Computed values

bond-breaking step MoO2* → MoO* + O* on silicon-precovered molybdenum (321), 16.2 Si nm⁻², 1.11 nm² surface supercell
functional: RPBE//rev-vdW-DF2
remark: the barrier may be far too high, as the path may not begin at the reactant's lowest pose; the saddle has no imaginary mode on a rigid slab
ETS − E(separately adsorbed products): 1.61 eV
transition-state energy relative to that on the clean surface, both referenced to the gas phase: 1.92 eV

bond-breaking step H2O* → OH* + H* on oxygen-precovered ruthenium (0001), 11.8 O nm⁻², 1.02 nm² surface supercell
functional: optB88-vdW//rev-vdW-DF2
remark: the same calculation in rev-vdW-DF2 missed its lab check on clean surfaces' barriers
ETS − E(separately adsorbed products): 0.53 eV
transition-state level on the energy profile, with the gas-phase reactant as zero: 0.43 eV
transition-state energy relative to that on the clean surface, both referenced to the gas phase: 0.20 eV